Compound  Symmetry  Theory  Remark  Energy relative to the P4/mmm phase [meV per atom]
Pb2ZrTiO6  R3m  MACE-MPA-0 (machine-learned potential)  -  -43.67
Ba2ZrTiO6  Pmm2, orthorhombic  WC  doubtful: it includes the strain energy of another functional's geometry  0.01